Compound & Symmetry & System & Functional & Remark & Calculated band gap [eV] & experimental value \\
\hline
Sc$_2$Se$_2$Te & Immm & under biaxial strain of -0.5% in the (001) plane & r2SCAN0 & - & 2.28 & - \\
Ba2Ag4Sn3P & P-4m2 & - & WC & - & 0.00 & - \\
CdCrSi4O10 & P4/ncc & - & HISS & - & 4.85 & - \\
CrB-type ScSi & Cmcm & - & HSEsol & - & 0.00 & band gap 0 eV (metallic, no gap) \\
WPo$_3$Se$_8$ & R$\bar{3}$m & - & HSE06 & - & 0.00 & - \\
Sr2CuFeO3Se & P4/nmm & - & vdW-DF-C09 & - & 0.00 & - \\
Fe$_3$NiN$_4$ & P$\bar{4}$3m & - & PBEsol+SOC & - & 0.00 & - \\
PbZn$_3$SSe$_3$ & Pmm2 & - & MN12-SX & - & 1.32 & - \\
Sc$_2$O$_3$ & Pbca & under biaxial strain of +3.6% in the (100) plane & r2SCAN+D3(BJ) & - & 4.34 & unstrained Sc2O3 (Ia-3): band gap 6.0 eV (approximate) \\
PuRu$_2$Si$_2$ & Fmmm & - & LDA & not the ground state & 0.00 & - \\
Lu3O4I & P4/mmm & on the lattice of Lu3O4At & LDA & - & 1.53 & - \\
LiZrPdIn & P-43m & - & HSE06 & - & 0.00 & - \\
Ti$_3$PtAu$_2$ & P4/mmm & - & r2SCAN & - & 0.00 & - \\
Cd$_2$InVAs$_4$ & I$\bar{4}$ & under biaxial strain of +1.5% in the (001) plane & HSE06 & doubtful: the k-points may have missed a band edge, or a crossing of bands & 0.54 & - \\
fcc Ar & Fm-3m & - & rVV10 & - & 8.32 & band gap 14.17 eV (solid, Wannier exciton series limit, exciton absorption spectra) \\
MgCdSc$_3$Ag & I4/mmm & under biaxial strain of +2% in the (110) plane & HSE06 & - & 0.00 & - \\
SrV$_{10}$O$_{15}$ & Cmce & +3% strain applied along the [010] axis & GAM & - & 0.00 & - \\
Sc$_5$RuAu$_4$ & P4/mmm & - & HSE06 & - & 0.00 & - \\
Ba$_2$VO$_3$ & C2/m & lattice fixed to that of Sr$_2$VO$_3$ & PBEsol & - & 0.00 & - \\
pseudowollastonite-type SrSiO$_3$ & - & - & SOGGA & - & 4.63 & - \\
Ru$_3$Pt & Imm2 & lattice fixed to that of Ru$_3$Ni & HSE06 & - & 0.00 & - \\
antifluorite Mg2Ge & Fm-3m & - & HSE06@PBE & - & 0.53 & band gap 0.55 eV (cubic) \\
Na$_4$GaI$_5$ & C2/m & - & GW (G0W0@r2SCAN) & - & 4.67 & - \\
NbSnPt$_2$S$_8$ & P2/m & - & rVV10 & - & 0.00 & - \\